Simulation summary

r2SCAN run on Ta2V3Al intermetallic in R-3m, rhombohedral finished: average Bader charge of Ta = 0.14 e, average Bader charge of V = -0.10 e, average Bader charge of Al = 0.00 e
r2SCAN shifted to the HSE06 gap run on Rb3Sr2RhO6 (rubidium strontium rhodium oxide) in C2/m, monoclinic finished: n(589 nm) at 31° from the a axis = 0.71, n(589 nm) at 35° from the b axis = 1.58, refractive index at 45° from [001] at a wavelength of 589 nm = 1.85